Calculated properties

crystal; symmetry; functional; result
Rh2VIn; P4/mmm, no. 123; r²SCAN; "rhodium 4d occupation number per atom 8.3; Rh 4d-band center vs. E_F (occupied states) -2.94 eV; vanadium 3d occupation number per atom 3.7; V 3d-band center vs. E_F (occupied states) -2.37 eV; indium 5s occupation number per atom 1.0; In 5s-band center vs. E_F (occupied states) -6.86 eV"
MgRh6Ga5; Immm, no. 71; r²SCAN; "rhodium 4d occupation number per atom 8.5; Rh 4d-band center vs. E_F (occupied states) -3.01 eV; gallium 4s occupation number per atom 1.0; Ga 4s-band center vs. E_F (occupied states) -8.03 eV; gallium 4p occupation number per atom 2.1; Ga 4p-band center vs. E_F (occupied states) -4.56 eV"